DFT results

triclinic Zr2Ta5NbO12 (zirconium tantalum niobium oxide) in No. 1 by r2SCAN+D3(BJ)-ATM (remark: doubtful: it includes the strain energy of another functional's geometry) → formation energy referenced to the R-3 phases of ZrNb3O6 and ZrTa3O6 -1.781 meV atom⁻¹